{"compound": "diamond-cubic Ge", "space_group": "Fd-3m", "system": "As on Ge's site next to a vacancy of Ge, in its lowest form at each charge", "method": "HSE06", "formation energy relative to the unstrained crystal at -1.5% hydrostatic volume strain, charge -2, Fermi energy at the valence band edge [meV]": -127, "formation energy relative to the unstrained crystal at +1.5% hydrostatic volume strain, charge -2, Fermi energy at the valence band edge [meV]": 106, "strain-induced change in formation energy of the defect in charge state -2 with the Fermi level at the valence band maximum, most favourable orientation, (001) biaxial strain of -2% [meV]": -562, "strain-induced change in formation energy of the defect in charge state -2 with the Fermi level at the valence band maximum, most favourable orientation, (001) biaxial strain of +2% [meV]": -278, "formation energy at -1% strain under [110] uniaxial stress relative to the unstrained crystal, charge state -2, energetically most favourable orientation, Fermi level at the valence band maximum [meV]": -271, "formation energy at +1% strain under [110] uniaxial stress relative to the unstrained crystal, charge state -2, energetically most favourable orientation, Fermi level at the valence band maximum [meV]": -77}
{"compound": "Si2H6* dissociation to 2 SiH3* on the Si-terminated (112) surface of tetragonal WSi2 with 12.9 O adatoms per nm²", "system": "lateral cell area: 1.24 nm²", "method": "r2SCAN+rVV10//rev-vdW-DF2", "remark": "the same calculation in rev-vdW-DF2 missed its lab check on clean surfaces' barriers; the surface itself rearranges; may include a further rebuilding of the surface; only an estimate, as no saddle converged", "Ea from the adsorbed reactant [eV]": 3.16, "ETS − E(separately adsorbed products) [eV]": 2.99, "transition-state energy relative to the gas-phase reactant [eV]": 2.50}
{"compound": "hydroxylated (-111) surface of monoclinic HfO2 with 2.3 terminal and 2.3 bridging OH groups per nm²", "system": "Si atom (in CH3Cl2Si; bonded to C and 2 Cl, and to O of the surface) of reacted SiMeCl3 (split into CH3Cl2Si (on Hf and O) and Cl (on Hf)), at a coverage of 0.76/nm²", "method": "HSE06 ΔSCF on r2SCAN+rVV10 geometries", "remark": "not checked against measurements; other products may be lower", "core-level Si 2p3/2 binding-energy shift (relative to Si bonded to C and 3 Cl in gaseous SiMeCl3) [eV]": -1.62}
{"compound": "α-cristobalite SiO2(101) with 4.9 single silanols per nm²", "system": "band of the rock of CH3 bonded to Si (the 3rd highest in wavenumber of 3 such; one mode per cell) at the reacting site after the step Hf-O-H* + SiMe3(NMe2) → Hf-O-SiMe3* + HNMe2 (earlier: HfCl4 binds at O-H and loses Cl as HCl, then H2O replaces the grafted group's Cl with OH, releasing HCl (three times)), 1.6 nm² cell", "method": "r2SCAN+rVV10", "remark": "such values missed their lab check in r2SCAN+rVV10; the product may have lower forms", "ω_harm [cm-1]": 672, "harmonic frequency of the deuterated isotopologue (D replacing H) [cm-1]": 506}